Computed values

Na4Zn (space group I4/mmm) was studied in HSE (remark: doubtful), where its density of states within about 0.2 eV of the Fermi energy equals 0.482 states/eV per atom.